Simulation summary

At the r²SCAN+rVV10 level, a short-circuited capacitor of orthorhombic Pca2_1 Hf0.5Zr0.5O2(001) with ZrN(001) electrodes (8 cation planes thick, ordered alloy, rock-salt ZrN strained to fit the film, abrupt single-domain model, polarization counted from cubic fluorite, polarized from bottom to top, with one O moved from the film's outermost layer into the electrode at the top interface, one per 53 Å², neutral cell, planes counted from the interface that the polarization points away from) (remark: not checked against measurements) shows a PDOS of cation plane 7 at the Fermi level of 0.023 per eV per cation and a PDOS of cation plane 8 at the Fermi level of 0.15 per eV per cation.

At the r²SCAN with HSE06 band edges level, a Gd-for-Ga substitution in ordered Ga0.25Al0.75P (P-43m) (alloy with ordered site occupancies, growth conditions best suited to forming the defect, μ_Gd − μ_Gd(elemental) = -2.64 eV, μ_Ga − μ_Ga(elemental) = 0 eV) (remark: not converged with the cell's size; the defect may not keep this charge in a larger cell; the guest's 4f shell is frozen; not checked against measurements) shows a formation energy in the +1 charge state with the Fermi level at the valence band maximum of 2.69 eV.

At the HSE06 level, an O atom (bonded to 1 N at 1.54 Å and 2 Al at 1.77 to 1.84 Å; bonded to the added N; 5.1 Å into the amorphous Al2O3 from the interface) at an O vacancy with added N (charge +1; 5.3 Å into the amorphous Al2O3 from the interface) in a stack of a-Al2O3 on a-InGaZn4O7 (remark: one small model of the interface) shows an O IAO charge (ground state) of -0.57 e.

At the r²SCAN level, an O atom (bonded to 4 Zn; 3.04 Å from the defect) at an O vacancy holding one H (charge +1; as H on metal; the missing O was bonded to 4 Zn; nearest metals Zn at 1.9 Å, Zn at 2.0 Å, Zn at 2.2 Å, Zn at 2.3 Å and Zn at 2.7 Å) in a-InZnO (In:Zn = 1:5) (remark: such values missed their lab check; a learned potential made the glass) shows a ¹⁷O NMR quadrupolar coupling parameter C_Q of -3.63 MHz and a quadrupole asymmetry parameter η of 0.59.

At the r²SCAN+rVV10 level, the band of the O-H stretch of hydrogen-bonded OH bonded to Hf and Si (one mode per cell) at the reacting site before the step O-HfCl3* + H2O2 → O-HfCl2(OOH)* + HCl (earlier: HfCl4 binds at O-H and loses Cl as HCl) on OH-terminated α-cristobalite SiO2(101) with 4.9 single Si-OH groups per nm² (1.6 nm² supercell) (remark: such values missed their lab check in r2SCAN+rVV10; rough for a hydrogen-bonded group) shows a band position with Morse anharmonic correction of 3326 cm⁻¹.

According to ωB97M-V//r²SCAN+rVV10, the etch reaction LiF(s) + N2H4(g) → LiF(N2H4)(g) of bulk crystalline LiF (Fm-3m) (remark: only r2SCAN+rVV10 has a lab check's verdict) has a total reaction energy per atom removed of 1.92 eV.

At the r²SCAN+rVV10 level, an N atom (bonded to N, and to 3 W of the surface) of intact adsorbed N2O on bare W(110) slab (θ = 0.88 nm⁻²) (remark: at best metastable, as a reacted form is lower) shows a N-N bond distance of 1.39 Å, a shortest adsorbate–surface N–W distance of 2.05 Å, a max. N-W bond length (adsorbate-substrate) of 2.36 Å and a height above the topmost non-hydrogen atom of the adsorbate-free surface of 1.3 Å.

At the LAK with a full core hole on r²SCAN geometries level, an O atom (neighbours Zn at 2.01 Å (which has 4 O), Zn at 2.03 Å (5 O), In at 2.05 Å (4 O), In at 2.25 Å (4 O); 2.44 Å from the defect) at an O vacancy (charge 0; the missing O was bonded to 4 In; nearest metals In at 1.7 Å, In at 1.8 Å, In at 2.5 Å, Zn at 2.9 Å and In at 2.9 Å) in amorphous In-Zn oxide (In:Zn = 1:2) (1 eV broadening, energy scale calibrated to ZnO's measured peak) (remark: not checked against measurements; a learned potential made the glass; includes a lasting rearrangement of the glass) shows an O K-edge absorption cross section at the 1st of 4 peaks of 0.67 Mb, a σ_abs at O K-edge peak 2 of 4 of 0.75 Mb, an O K-edge NEXAFS cross section at the 3rd of 4 maxima of 0.74 Mb and an oxygen K-edge X-ray absorption cross section at peak 4 of 4 of 0.53 Mb.

According to ωB97M-V/SMD//B3LYP-D4, the third transition state in the aqueous cleavage of the Si-Si bond of SiF3-SiH2SiH3 (a cluster model of silicon) by OH⁻ (3 further explicit waters, etchant at 1 mol/L, associative path; at this point: Si-Si breaks) has a Wiberg index of the scissile Si–Si bond to the leaving group of 0.17, an IAO charge on the central Si atom of 2.04 e and an IAO charge on the leaving Si of -0.34 e.

According to LAK with a full core hole on r²SCAN geometries, an O atom (neighbours Zn at 1.87 Å (which has 4 O), In at 2.03 Å (4 O), In at 2.08 Å (5 O)) in underdense amorphous InGaZnO4 of density 5.53 g/cm³ (quenched structure 6, no defects, broadening of 1 eV, energy axis shifted so the ZnO peak matches experiment) (remark: not checked against measurements; a learned potential made the glass) has an O K-edge absorption cross section at the 1st of 5 peaks of 0.94 Mb, a σ_abs at O K-edge peak 2 of 5 of 0.74 Mb, an O K-edge NEXAFS cross section at the 3rd of 5 maxima of 0.76 Mb, an oxygen K-edge X-ray absorption cross section at peak 4 of 5 of 0.44 Mb and an oxygen K-edge X-ray absorption cross section at peak 5 of 5 of 0.38 Mb.

At the r²SCAN level, a Ga atom (bonded to 4 O; 3.65 Å from the defect) at an O vacancy holding two H (charge 0; as two H on metals; the missing O was bonded to 2 Ga and 1 Zn; nearest metals Ga at 1.7 Å, Ga at 2.9 Å, Ga at 3.1 Å, Zn at 3.6 Å and Ga at 3.7 Å) in a-GaZnO (Ga:Zn = 1:1) (remark: such values missed their lab check; a learned potential made the glass; includes a lasting rearrangement of the glass) shows a ⁷¹Ga QCC (C_Q) of -14.4 MHz and a quadrupole asymmetry parameter η of 0.40.

At the r²SCAN ΔSCF on r²SCAN+rVV10 geometries level, a C atom (bonded to H and 2 C, and to Ru of the surface; one of 4 alike) of intact adsorbed HfCp2Cl2 on bare Ru(0001) slab (θ = 0.99 nm⁻²) (remark: its lab check passed, but had no case like this; partly dissociated, with a bond stretched by over 18%) shows a C 1s BE (vs. E_F, one-point calibration to experiment) of 284.18 eV.

At the HSE06 on r²SCAN+rVV10 geometries level, Zn/Hf co-doped zinc-blende Al0.75Sc0.25N (8.33% Zn and 8.33% Hf, as fractions of cation sites) (cell and ions relaxed to zero stress, single Al28Sc12Hf4Zn4N48 SQS cell) (remark: not checked against measurements) shows a valence-band maximum relative to that of the wurtzite phase, aligned at the anions of 0.01 eV and a CBO with respect to the wurtzite phase (anion-aligned, positive if higher than in wurtzite) of -0.30 eV.

At the r²SCAN on HSE06 geometries level, Cl on O's site next to La on Al's site in alpha-Al2O3 (R-3c) (charge 0, spin 1/2, about C1 symmetry, nucleus: Al with 6 O at 1.85 to 2.11 Å, 2.95 Å from the atom with the most spin) (remark: this charge is never the stable one; the isotropic part lacks core polarization) shows an isotropic ²⁷Al HFCC of 500 MHz and a ²⁷Al anisotropic hyperfine constant b (A∥ = a + 2b) of 14.4 MHz.

According to HSE06, a Ge-for-Y substitution neighboring an O interstitial in cubic yttrium oxide (Ia-3) (most stable geometry for each charge state) (remark: the supercell may bias an open shell's anisotropy; not checked against measurements) has a lowest diagonal component of the elastic dipole tensor in its principal axes, for charge state +2 and a Fermi level at the valence band edge (positive if it swells the crystal) of -5.2 eV, an intermediate principal value of the force dipole tensor (elastic dipole, positive for dilation of the crystal) in the +2 charge state, E_F at the valence band top of -4.1 eV and a P_1 in the +2 charge state for E_F = E_v (elastic dipole principal values ordered P_1 ≥ P_2 ≥ P_3, positive for dilatation of the crystal) of 2.3 eV.

According to r²SCAN+rVV10//rev-vdW-DF2, H2O adsorbed on Rh(111) already carrying 3.0 CH2CHCH2 adsorbates per square nanometre (1.01 nm² surface supercell) (remark: the same calculation in rev-vdW-DF2 missed its lab check on clean surfaces; the slab's lower magnetic state isn't used) has an adsorption energy, with more negative values meaning stronger binding of -0.41 eV.

According to HSE06, B on C's site next to vanadium (V, which isn't a vacancy) on Si's site in 4H-SiC (P63mc) (4H polytype, charge -1, spin 1/2, on the quasi-cubic site of C and the quasi-cubic site of Si, about Cs symmetry, nucleus: V with 3 C at 1.97 to 1.98 Å and 1 B at 2.00 Å, part of the defect and with the most spin) (remark: transition-metal guests' couplings missed their lab check; a mean over unlike nuclei or directions; sensitive to the k-mesh; the orbital term is left out, and may be large) has a smallest-magnitude principal value of the ⁵¹V hyperfine tensor of 28.6 MHz, a second-strongest principal component of the vanadium-51 hyperfine coupling of 28.7 MHz, a largest-magnitude principal value of the ⁵¹V hyperfine tensor of -229 MHz and a core-polarization contribution to the isotropic ⁵¹V hyperfine coupling constant of -249 MHz.

According to r²SCAN, N_Se substitutional defect at a 30° Shockley partial with Se core in zinc selenide (ZnSe) (F-43m) (Burgers vector 1/6⟨112⟩, line direction ⟨110⟩, glide plane (111), lowest-energy core found, one defect per 16.0 Å of line) has a nearest-neighbour distance of N in the bulk, charge state -1 of 1.96 Å and a Löwdin charge of N in the bulk, charge state -1 of -1.61 e.

According to HISS, a Ga vacancy near the interface of Si3N4 on the polar faces of Al0.25Ga0.75N (3.9 Å into the Al0.25Ga0.75N from interface 2, the N face, (000-1), of Al0.25Ga0.75N against Si3N4, at a site bonded to 4 N, Fermi level at the VBM of Al0.25Ga0.75N, against α-Ga) (remark: one site in one model; a hybrid's energy for a metal is a doubtful reference; not checked against measurements) has a formation energy (q = +1) of 6.10 eV and a formation energy (q = 0) of 7.63 eV.

According to DD-PBE0 on HSE06 geometries, a C-for-O substitution neighboring a F-for-O substitution in monoclinic zirconia (P21/c) (charge 0, spin 1/2, on the O site with 4 Zr at a mean 2.21 Å and the O site with 3 Zr at a mean 2.09 Å, about C1 symmetry, nucleus: Zr with 5 O at 2.03 to 2.30 Å, 1 C at 2.20 Å and 1 F at 2.35 Å, 2.2 Å from the atom with the most spin) (remark: this charge is never the stable one; the isotropic part lacks core polarization) has a b(⁹¹Zr) (axial hf coupling, A∥ = a + 2b) of -6.00 MHz.

According to LAK on r²SCAN geometries, an O atom (bonded to 4 Zn at 1.94 to 2.05 Å) in a-InZnO (In:Zn = 1:3) (melt-quench model no. 5, without defects) (remark: such values missed their lab check; a learned potential made the glass; the sign means little, as η is near 1) has a ¹⁷O NMR quadrupolar coupling parameter C_Q of -2.22 MHz.

At the r²SCAN level, an Al-for-Zn substitution neighboring the Zn vacancy in wurtzite zinc oxide (charge -1, C1 symmetry, local vibrational mode: the 7th highest of 7 found about its light atoms, in a phonon gap) (remark: the defect has a further local mode, which wasn't calculated) shows a kinetic energy distribution (KED) fraction for the Al atom in the defect of 0.30, a KE(O)/KE(mode) for O at 1.80 Å from defect Al (higher ratio of 2 such atoms) of 0.15, a fractional contribution to the kinetic energy of the mode from one oxygen atom located 1.79 Å from the defect aluminum of 0.12, a kinetic energy distribution (KED) fraction for the more weakly contributing of 2 O atoms located 1.80 Å from the defect Al of 0.07, a squared amplitude of the normalized mass-weighted eigenvector on a nearby Zn atom (larger value of 2 such atoms) of 0.07 and a mode kinetic energy fraction on the smaller contributor of 2 nearby Zn atoms of 0.06.

According to r²SCAN on HSE06 geometries, Al on Hf's site next to N on O's site in HfO2 (Pca21) (charge +3, spin 1/2, on the O site with 3 Hf at a mean 2.10 Å, about C1 symmetry, nucleus: Hf with 7 O at 2.09 to 2.25 Å, 3.17 Å from the atom with the most spin) (remark: the electron may be partly the host's own) has a net unpaired spin inside the atomic Voronoi polyhedron of 0.005 electrons.

At the PBEsol on rescaled r²SCAN geometries level, Cl at a vacancy trap on the Pd sublattice of palladium silicide (Pd2Si) (P-62m) (minimum-energy site among the crystallographically distinct Pd positions) (remark: not checked against measurements) shows a base-10 logarithm of the number of vacancies per host atom needed to bind half of the chlorine atoms at 100 °C of -21.3, a base-10 logarithm of the number of vacancies per host atom needed to bind half of the chlorine atoms at 400 °C of -12.3 and a base-10 logarithm of the number of vacancies per host atom needed to bind half of the chlorine atoms at 800 °C of -8.1.

At the r²SCAN+rVV10 level, AlN:B,Lu (4.17 and 4.17 cat%, respectively), layered hexagonal structure with the layers fixed flat (cell and ions relaxed to zero stress, single Al44B2Lu2N48 SQS cell) (remark: not checked against measurements) shows a lattice constant a of 3.276 Å and a unit-cell parameter c of 4.233 Å.

At the r²SCAN on r²SCAN+rVV10 geometries level, a free-standing (001) film of 6 cation layers cut from monoclinic (P21/c) Hf0.5Zr0.5O2 (Hf and Zr in alternate planes, 2×1 cell, bare, doped with 2 Sc for Hf and 1 O vacancy per 53 Å² cell, dopants in the second cation layer at the face with the lower vacuum level before doping) (remark: not checked against measurements) shows a Sc dopant solution energy vs. bixbyite Sc2O3 taken in and monoclinic HfO2 expelled of 0.535 eV per Sc and a doping-induced change in the work function difference between faces (initially higher vacuum-level face minus initially lower) of -0.43 eV.

At the r²SCAN on r²SCAN+rVV10 geometries level, a C atom (bonded to 2 O and C) of intact adsorbed EtCOOH on Ir(111), with a quarter layer of O in fcc hollows (2×2) (coverage 0.98 per nm²) (remark: at best metastable, as a reacted form is lower) shows a Q_Bader of C (ground state) of 1.56 e, a QTAIM charge of C in the presence of the core hole, including the hole's charge of 0.40 e and a change in adsorbate Bader electron population from the ground state to the core-hole state (overestimates electron transfer) of 0.81.

According to RPBE on r²SCAN+rVV10 geometries, a shorted capacitor of tetragonal (P4mm) PbTiO3 (001) between RuO2-ended SrRuO3(001) electrodes (17 cation planes thick, ending in PbO, cubic perovskite SrRuO3 strained to fit the film, abrupt single-domain model, with Ca in place of all the outermost cations at its top interface) (remark: not checked against measurements) has an E_up − E_down per unit area of -0.06 J m⁻².

According to harmonic transition-state theory on optB88-vdW//rev-vdW-DF2, the reaction Al(CH3CH(CH2)CH3)F* → Al(CH3CH(CH2)CH3)* + F* on Al/Ru-terminated RuAl(110) (remark: the same calculation in rev-vdW-DF2 missed its lab check on barriers) has a decadic logarithm of the forward rate coefficient in s⁻¹ at 200 °C of 8.6, a decadic logarithm of the forward rate coefficient in s⁻¹ at 300 °C of 9.6, a decadic logarithm of the forward rate coefficient in s⁻¹ at 400 °C of 10.3 and a log10(k_rev/s⁻¹) at 300 °C, per site at unit coverages of 13.1.

According to HSE06-D3(BJ)//r²SCAN+rVV10, the etch step (*N)2Si(OH)2 + H2O(g) + H2O(g) → (*N)Si(OH)3 + *NH + H2O(g) (H2O breaking the Si-N back bond, with a second H2O as the proton's relay; once the site has reacted with 1 H2O) on amorphous Si3N4 with 4.3 NH2 and 4.3 NH per nm² (at the Si that starts bonded to O at 1.63, O at 1.66, N at 1.75 and N at 1.79 Å, whose 1.75 Å bond breaks, 1.16 nm² cell) (remark: not checked against measurements; one patch of a glass that a learned potential made; one site of one small amorphous model; the surface is metastable, as it has a lower form) has a total binding energy of the two coadsorbed reactants relative to the free molecules and surface (negative if bound) of -1.23 eV and an E(separated products) − E(separated reactants) at the best site found of -1.15 eV.

According to RPBE//r²SCAN+rVV10, the etch step (*Ge)GeCl3 + Cl(g) → *Ge• + GeCl4(g) (Cl• breaking the last Ge-Ge back bond; once the site has reacted with 2 HCl) on H-terminated Ge(111) with one H per top-layer Ge atom (surface unit cell of 1.25 nm²) (remark: r2SCAN+rVV10 missed its lab check on barriers; a barrierless path may exist; semilocal DFT tends to lower or remove radicals' barriers; without the halogen atom's spin-orbit coupling) has an energy of the transition state relative to the isolated reactants of -0.02 eV.

At the PBEsol ΔSCF on r²SCAN+rVV10 geometries level, a surface As atom (bonded to 2 Ga and In, and to Mo of the adsorbate; 0.4 Å below the adsorbate-free surface's top heavy atom) beside intact adsorbed MoO2Cl2 on clean In0.5Ga0.5As(110) (θ = 0.69 nm⁻²) (remark: its lab check passed, but had no case like this; the alloy is an ordered stand-in) shows an As 3d5/2 binding energy shift relative to the substrate peak of 0.36 eV.